crystal & symmetry & theory & CBM effective mass [mₑ] \\
\hline
Cs2 F5 Y1 & P4/mmm & DFT (r2SCAN) & 0.57 \\
P2 Si1 Sr1 & I-42d & DFT (r2SCAN) & 0.60 \\
BaGa4Te7 & Pmn21 & r²SCAN+rVV10 & 0.40 \\
La2CuPtO6 & C2/m & DFT (r2SCAN) & 4.20 \\
N1 O1 P1 & P1 & DFT (r2SCAN) & 0.85 \\
C8H12FN7O3 & P-1 & r²SCAN+rVV10 & 15.00 \\
Ba2 Ge1 O6 Zr1 & Fm-3m & DFT (r2SCAN) & 0.46 \\
Cs1 K1 Na1 Sb1 & P-3m1 & r²SCAN+rVV10 & 0.19 \\